First-principles data

- Ti3Pd5 (P4/mmm), +1.6% biaxial strain in the (110) plane: PET-MAD-S 1.6 (machine-learned potential) (remark: without LO-TO splitting) maximum zone-center phonon frequency (no LO-TO splitting) 228 cm^-1
- monoclinic ordered CdSiP0.5Sb0.5As (C2), +2% uniaxial strain along [010]: DFT (PBEsol) (remark: without LO-TO splitting) maximum zone-center phonon frequency (no LO-TO splitting) 445 cm^-1
- orthorhombic In4BPAs4 (Imm2): DFT (PBEsol) (remark: without LO-TO splitting) maximum zone-center phonon frequency (no LO-TO splitting) 478 cm^-1
- tetragonal Ca2OTe (I-42d), on the lattice of Cd2OTe: DFT (r2SCAN) (remark: without LO-TO splitting) maximum zone-center phonon frequency (no LO-TO splitting) 515 cm^-1